First-principles data

ordered TiCoSi$_{0.5}$Ge$_{0.5}$ in Pmc2$_{1}$, no. 26, Pmc21 ordering, 67% unlike pairs by HSE06 (remark: doubtful: it includes the strain energy of another functional's geometry) → configurational energy relative to the ordered Pmc21 structure containing 25% unlike pairs -1.498 meV per atom